Q: What does r2SCAN shifted to the HSE06 gap give for Na₂S₃ (sodium trisulfide) [C2/c]?
A: The theoretical optical absorption onset relative to Eg is 0.94 eV, the direct absorption edge (α = 10 μm⁻¹) is 3.70 eV, the coefficient of direct absorption for 589 nm light is 0.00 per μm and the ideal solar cell efficiency for a 0.5 μm thick absorber with direct absorption only is 5.4 %.